Simulation summary

[HSE06] HfZr2TiO8 (C222), +1.5% biaxial strain in the (010) plane: theoretical minimum direct band gap = 4.367 eV
[vdW-DF] thortveitite-type Ge2O7Sc2 (C2/m, monoclinic): theoretical minimum direct band gap = 3.845 eV
[B1WC] ordered NaTaSe1.5S0.5 (P3m1, trigonal), (0001) plane strained biaxially by -2% (remark: doubtful: the k-points may have missed a band edge, or a crossing of bands): theoretical minimum direct band gap = 1.981 eV
[PBEsol] Mg2Cd2ZnSe5 (P1), on the lattice of Mg2Cd2ZnS5: theoretical minimum direct band gap = 1.750 eV
[M05-2X] C6H2Cl4 (P21/c, monoclinic): theoretical minimum direct band gap = 7.325 eV
[HSE06] RhSSb (Pmn21, orthorhombic): theoretical minimum direct band gap = 1.519 eV
[HSE06] Mg3O8V2 (Cmce, orthorhombic): theoretical minimum direct band gap = 4.910 eV; vs experiment: optical gap = 3.85 eV (fundamental absorption boundary, optical absorption)
[PBE0] ordered CaHf0.5Ti0.5O3 (I4/m, tetragonal), external pressure of 1.5 GPa: theoretical minimum direct band gap = 5.371 eV
[evGW@r²SCAN] AgScSe2 (P212121, orthorhombic): theoretical minimum direct band gap = 2.244 eV
[r²SCAN+D3(BJ)] CBr3F3Si (C2/m): theoretical minimum direct band gap = 5.139 eV
[HSE06] TiSSe4O12 (P-1): theoretical minimum direct band gap = 2.786 eV
[HSE06+D3(BJ)] C10H6Ga2F4N4 (C2/m, monoclinic), uniaxial [001] strain of +3%: theoretical minimum direct band gap = 5.057 eV